Simulation summary

C₄SiTiV₂ (P3m1); vdW-DF3-opt1; near-Fermi-level density of states (DOS, window half-width ≈ 0.2 eV) 0.526 states/eV per atom
C₄NbSi₂Ta (P3m1), -2.4% uniaxial deformation along [112̄0], cell otherwise fixed; r²SCAN+SOC; near-Fermi-level density of states (DOS, window half-width ≈ 0.2 eV) 0.356 states/eV per atom; E(ε) − E(0) 9.209 meV/atom; uniaxial stress (+ tensile, − compressive) -10.19 GPa
BaPdGe2 (R-3m); MGGAC; near-Fermi-level density of states (DOS, window half-width ≈ 0.2 eV) 0.335 states/eV per atom; average band velocity magnitude at EF 5.871 10⁵ m/s
Ge₂W (I4/mmm); DFT (LDA); near-Fermi-level density of states (DOS, window half-width ≈ 0.2 eV) 0.279 states/eV per atom; average band velocity magnitude at EF 4.714 10⁵ m/s
AlO₂V (R3̄m); r²SCAN+D3(BJ) (remark: doubtful: the cells may be in different spin or electronic states, so their differences needn't come from the stated change); near-Fermi-level density of states (DOS, window half-width ≈ 0.2 eV) 0.559 states/eV per atom; average band velocity magnitude at EF 2.805 10⁵ m/s
CrGe₂ (I4/mmm); DFT (LDA); near-Fermi-level density of states (DOS, window half-width ≈ 0.2 eV) 0.212 states/eV per atom; average band velocity magnitude at EF 2.297 10⁵ m/s; shear modulus (VRH average) 132.0 GPa; isotropic Young's modulus in the Voigt–Reuss–Hill (VRH) scheme 313.5 GPa; stiffness matrix element C11 309.5 GPa; stiffness matrix element C12 105.9 GPa
Al₃AuCuNiZr₃ (P6̄); DFT-PBEsol; near-Fermi-level density of states (DOS, window half-width ≈ 0.2 eV) 0.478 states/eV per atom; shear modulus (VRH average) 72.46 GPa; isotropic Young's modulus in the Voigt–Reuss–Hill (VRH) scheme 185.9 GPa; stiffness matrix element C11 223.9 GPa; stiffness matrix element C12 90.56 GPa; stiffness matrix element C13 115.1 GPa
palladium diantimonide (PdSb₂) (Pnnm); DFT (LDA); near-Fermi-level density of states (DOS, window half-width ≈ 0.2 eV) 0.391 states/eV per atom